| compound | symmetry | case | functional | remark | result |
|---|---|---|---|---|---|
| Rh2Al5 | P63/mmc, hexagonal | cobalt-on-rhodium substitution (9-fold site), substitution level 1/8 | HSE06 | - | density of states N(E) averaged over approximately EF ± 0.4 eV 0.117 states/eV per atom |
| Sr2Au3ZnGa4 | P-4m2, tetragonal | - | HSE06 | - | density of states N(E) averaged over approximately EF ± 0.4 eV 0.381 states/eV per atom |
| TaCrMo4 | P2/m, monoclinic | - | PBEsol | - | density of states N(E) averaged over approximately EF ± 0.4 eV 0.605 states/eV per atom; arithmetic mean of the Voigt and Reuss shear moduli 115.2 GPa; VRH-averaged elastic modulus E 301.3 GPa; Poisson's ratio from the Hill-averaged bulk and shear moduli 0.308; polycrystalline longitudinal elastic wave velocity vl 6.051 km s⁻¹; shear sound speed (polycrystalline) 3.185 km s⁻¹ |
| B2 FeSi | - | iridium-on-silicon substitution, substitution level 1/16 | optB88-vdW | - | density of states N(E) averaged over approximately EF ± 0.4 eV 0.590 states/eV per atom |
| RuAgBi2O6 | R3, rhombohedral | neutral bismuth vacancy (site 2 of 2), 30-atom host supercell | PBEsol | doubtful: the moment doesn't fit the electron count, so bands are partly filled on this k-mesh | density of states N(E) averaged over approximately EF ± 0.4 eV 0.433 states/eV per atom; spin polarization near EF 18.88 %; total spin magnetic moment of the cell 4.994 Bohr magnetons; largest atomic spin magnetic moment 1.024 Bohr magnetons |
| Ba3Pd4Zn4 | I-43m, cubic | - | LDA | - | density of states N(E) averaged over approximately EF ± 0.4 eV 0.566 states/eV per atom |
| Hf6Fe5Ni | Immm, orthorhombic | neutral iron vacancy (site 2 of 3), 24-atom host supercell | HSEsol | - | density of states N(E) averaged over approximately EF ± 0.4 eV 0.389 states/eV per atom |
| Ta6InSn | Pm-3, cubic | - | vdW-DF3-opt2 | - | density of states N(E) averaged over approximately EF ± 0.4 eV 1.141 states/eV per atom |
| Zr6FeBi2 | P31m, trigonal | neutral zirconium-on-bismuth antisite, 27-atom host supercell | r2SCAN | - | density of states N(E) averaged over approximately EF ± 0.4 eV 0.972 states/eV per atom |
| L12 TiIr3 | - | - | AM05 | - | density of states N(E) averaged over approximately EF ± 0.4 eV 0.738 states/eV per atom |
| Co8Si | I4/mmm, tetragonal | - | GAM | - | density of states N(E) averaged over approximately EF ± 0.4 eV 1.076 states/eV per atom; spin polarization near EF -70.25 %; largest atomic spin magnetic moment 1.738 Bohr magnetons |
| BaPt2Sb2 | C2/m, monoclinic | neutral barium vacancy, 40-atom host supercell | r2SCAN | - | density of states N(E) averaged over approximately EF ± 0.4 eV 0.488 states/eV per atom |
| Pt2Sn3 | P63/mmc, hexagonal | cadmium-on-tin substitution (10-fold site), 16.7% Cd doping | LDA | - | density of states N(E) averaged over approximately EF ± 0.4 eV 0.326 states/eV per atom |
| Sc2AlSi2 | Immm, orthorhombic | - | v2-sregTM | - | density of states N(E) averaged over approximately EF ± 0.4 eV 0.452 states/eV per atom |
| ScHfZnIn | P4mm, tetragonal | - | r2SCAN | - | density of states N(E) averaged over approximately EF ± 0.4 eV 0.687 states/eV per atom |
| La2Rh4ZnGe3 | C222 | Si substituting for Ge (4-fold site), 1 in 9 | r2SCAN | - | density of states N(E) averaged over approximately EF ± 0.4 eV 0.574 states/eV per atom |